Calculated properties

Ti4N3 (titanium nitride) (R-3m) by MEAM (force field) (remark: without LO-TO splitting) => highest phonon wavenumber at q = 0 (without LO–TO splitting) 710 cm^-1
Ta2WMo6 intermetallic (C2/m) by GGA-PBEsol (remark: without LO-TO splitting) => highest phonon wavenumber at q = 0 (without LO–TO splitting) 261 cm^-1
NiAgCu2In2 (P3m1) by GGA-PBEsol (remark: without LO-TO splitting) => highest phonon wavenumber at q = 0 (without LO–TO splitting) 199 cm^-1
Ti2PtAl3 intermetallic (Cmmm) by GGA-PBEsol (remark: without LO-TO splitting) => highest phonon wavenumber at q = 0 (without LO–TO splitting) 356 cm^-1